DFT results

When monoclinic C8H2F4S4 in No. 12 (at p = 4.5 GPa) is calculated with rVV10, the calculated band gap is 1.49 eV.
When cubic carbon diselenide in No. 205 (at p = 2 GPa) is calculated with evGW0@PBEsol, the calculated band gap is 3.70 eV.
We ran GGA-PBEsol on orthorhombic BrCl2Li2Rb in No. 71 (uniaxial strain ε = +0.8% along [010]) and found that its volume per atom is 23.9 Å3/atom.
We ran HSE06 hybrid DFT on orthorhombic Hf5MnZn5Zr in No. 44 (remark: doubtful: it includes the strain energy of another functional's geometry) and found that its formation energy from the elements is -0.09 eV per atom.